Simulation summary

crystal, symmetry, system, expt., method, result
orthorhombic ditantalum pentoxide, "Pmm2, no. 25", +1% biaxial strain in the (001) plane, unstrained Ta2O5 (phase not stated): density 8.02 g/cm³, PBEsol, lattice constant a 3.873 Å; lattice constant b 7.383 Å; lattice constant c 6.151 Å; density 8.345 g/cm³; mean distance to the nearest neighbour 1.943 Å; shortest distance from Ta to its first shell of neighbours 1.926 Å
orthorhombic W2MoSi6, "C222, no. 21", +1.6% biaxial strain in the (100) plane, -, PBE, lattice constant a 4.580 Å; lattice constant b 8.133 Å; lattice constant c 6.744 Å; density 8.358 g/cm³; mean distance to the nearest neighbour 2.603 Å; shortest distance from Mo to its first shell of neighbours 2.611 Å